{"formula": "MnTaC2", "sg": "Amm2", "xc": "GGA-PBEsol", "electronic DOS in a window of about ±0.2 eV centered on the Fermi energy [states/eV per atom]": 0.555, "average vF [10⁵ m/s]": 3.383, "spin polarisation near the Fermi level [%]": -36.93, "largest local magnetic moment (spin contribution) [Bohr magnetons]": 0.839}
{"formula": "SbGaSe2Te", "sg": "C2/m", "case": "+3% biaxial strain in the (100) plane", "xc": "PBE+D3(BJ)", "remark": "doubtful", "electronic DOS in a window of about ±0.2 eV centered on the Fermi energy [states/eV per atom]": 0.278, "strain energy [meV per atom]": 9.979}
{"formula": "1T-TaSe2", "sg": "P-3m1", "case": "-4.5% biaxial strain in the (0001) plane", "xc": "PBE+D3(BJ)", "electronic DOS in a window of about ±0.2 eV centered on the Fermi energy [states/eV per atom]": 0.448, "average vF [10⁵ m/s]": 6.589, "strain energy [meV per atom]": 50.73, "average in-plane stress (tensile positive) [GPa]": -8.943}
{"formula": "ordered W0.25Mo0.75N", "sg": "P2/m", "case": "+2.4% biaxial strain in the (010) plane", "xc": "r²SCAN", "electronic DOS in a window of about ±0.2 eV centered on the Fermi energy [states/eV per atom]": 0.488, "strain energy [meV per atom]": 26.97, "average in-plane stress (tensile positive) [GPa]": 17.41}
{"formula": "HfTiSe2Te2", "case": "freestanding sheet", "xc": "r²SCAN", "electronic DOS in a window of about ±0.2 eV centered on the Fermi energy [states/eV per atom]": 0.238}
{"formula": "LiCo2GaO4", "sg": "C2/m", "case": "+1% biaxial strain in the (001) plane", "xc": "WC", "remark": "doubtful", "electronic DOS in a window of about ±0.2 eV centered on the Fermi energy [states/eV per atom]": 0.080}
{"formula": "LaAgV2O6", "sg": "P4/mmm", "xc": "SCAN", "electronic DOS in a window of about ±0.2 eV centered on the Fermi energy [states/eV per atom]": 0.245, "spin polarisation near the Fermi level [%]": 99.79, "largest local magnetic moment (spin contribution) [Bohr magnetons]": 1.063}
{"formula": "Cu2In3", "sg": "C2/m", "xc": "GGA-PBEsol", "electronic DOS in a window of about ±0.2 eV centered on the Fermi energy [states/eV per atom]": 0.358}
{"formula": "V2W2CN3", "sg": "Pmm2", "xc": "optB88-vdW", "electronic DOS in a window of about ±0.2 eV centered on the Fermi energy [states/eV per atom]": 0.310}
{"formula": "Cu2ZnSnO4", "sg": "P-3m1", "xc": "PBE+U", "remark": "doubtful: the smearing may have much effect on the result", "electronic DOS in a window of about ±0.2 eV centered on the Fermi energy [states/eV per atom]": 0.593, "largest local magnetic moment (spin contribution) [Bohr magnetons]": 0.000}
{"formula": "CaCdSn", "sg": "P-62m", "xc": "r²SCAN", "electronic DOS in a window of about ±0.2 eV centered on the Fermi energy [states/eV per atom]": 0.089}
{"formula": "Pd3Ge", "sg": "Pm-3m", "xc": "WC", "remark": "doubtful", "electronic DOS in a window of about ±0.2 eV centered on the Fermi energy [states/eV per atom]": 0.279}